Computed values

According to PBE, Y₂Fe₂Ni₁₅ in R3̄m has a magnetic moment per atom of 0.63 μ_B/atom.
At the r²SCAN0 level, gamma-LiBO₂ shows a magnetic moment per atom of 0.00 μ_B/atom.
At the r²SCAN level, EuCu₄Al₈ in I4/mmm shows an atomic volume of 15.2 Å3/atom.
According to HSE06, Cs₂PtF₆ in Fm3̄m has an atomic volume of 21.7 Å3/atom.
According to HSE06, antifluorite Rb₂S in Fm3̄m has a magnetic moment per atom of 0.00 μ_B/atom.
At the HSE06 level, MoHg₂P₂S₂ in P3m1 shows a theoretical smallest direct band-gap energy Eg,dir of 0.32 eV.
At the PBE level, YFe₂B₂ in I4/mmm shows a D_calc of 6.01 g/cm^3, an energy relative to competing phases of -5 meV per atom, a crystal binding energy relative to isolated atoms of 5.76 eV per atom and a Fermi-level density of states of 0.54 per eV per atom.
At the r²SCAN level, CaLaIr₄ in R3̄m shows an atomic volume of 18.5 Å3/atom.
According to r²SCAN+rVV10, Mn₂CrI₄Br₃ in R3̄m has a formation energy from the elements of -0.72 eV per atom.
At the r²SCAN level, LaCo3Ge2 in P6/mmm shows an atomic volume of 15.2 Å3/atom.
According to r²SCAN+rVV10, SBr₄ in P2₁3 has an atomic volume of 32.6 Å3/atom.
According to G0W0 from r²SCAN, IrSbP in P2₁/c (start: r²SCAN) has a lowest direct QP gap from one-shot GW starting from r2SCAN of 1.49 eV and a direct QP gap minus fundamental QP gap (G_0W_0 from r2SCAN) of 0.01 eV.
At the r²SCAN+rVV10 level, CsCa₃I₆ in P1̄ shows an atomic volume of 42.8 Å3/atom.
According to r²SCAN, TlBa₂O₃F in P4/nmm has a high-frequency dielectric constant ε∞ (r2SCAN) of 4.21.
According to PBE, CsBaVS₄ in P2₁/m has a theoretical smallest direct band-gap energy Eg,dir of 1.67 eV.
According to PBEsol, SmPdTl in P6̄2m (remark: 4f moments left out) has a magnetic moment per atom of 0.00 μ_B/atom.
At the the RPA on formation and cohesion (on PBEsol's orbitals) level, Heusler Pd₂ZrAl in Fm3̄m (remark: from hcp Zr) shows an ACFDT-RPA formation energy of -0.84 eV per atom.
At the r²SCAN+rVV10 level, NaGaS₂ in I4̄2d shows a magnetic moment per atom of 0.00 μ_B/atom.
At the PBE level, rock-salt ZrS in Fm-3m shows a G of 50 GPa and a Young's modulus of elasticity of 133 GPa.
According to r²SCAN, TiTaNi₆ in P6̄m2 has a bulk elastic modulus of 230 GPa.
According to r²SCAN with independent particles and HSE06's gap, at 589 nm, Lu2SbSe3I3 in Cm (gap: HSE06, wavelength: 589, thickness: 500) has a real part of the refractive index at 589 nm (provided the direct gap exceeds the photon energy) of 2.93 and a birefringence Δn at 589 nm for a photon energy below the direct gap of 0.207.
At the r²SCAN+rVV10 level, K₂CaZrSe₄ in P2/c shows a magnetic moment per atom of 0.00 μ_B/atom.
According to r²SCAN+rVV10, CsTaO₂Cl₂ in P6̄2m has a formation energy from the elements of -2.62 eV per atom.
At the r²SCAN level, Hf₃W₅Si₂H₁₀ in P4mm shows a D_calc of 13.21 g/cm^3, an energy relative to competing phases of 94 meV per atom, a crystal binding energy relative to isolated atoms of 4.77 eV per atom and a Fermi-level density of states of 0.23 per eV per atom.